We ran r²SCAN+rVV10 on the (211) surface of Be2AsBr in I-42d and found that its surface formation energy is 0.69 J/m^2. We ran r2SCAN on La4HfIr3O14(10-14) surface in R-3m, no. 166 and found that its surface formation energy is 1.25 J/m^2. We ran r²SCAN+rVV10 on the (01-12) surface plane of LaO (lanthanum monoxide) in P-3m1, no. 164 and found that its surface formation energy is 0.83 J/m^2. We ran r2SCAN on Hf2ZrTa2Fe2Os5Ir3Al5(112) surface in C2, no. 5 (no spin) (remark: may be polar) and found that its surface formation energy is 3.02 J/m^2.